MACE-MPA-0 (machine-learned potential) predicts that Ni4GeSi3 (space group R3) (+1.2% shear strain between [11-20] and [0001]) has an energy relative to the unstrained cell of 0.251 meV/atom and a shear stress of 0.578 GPa. DFT (PBEsol) gives VNbCN (space group P3m1) (-1.5% biaxial strain in the (11-20) plane) a theoretical band gap of 0.00 eV.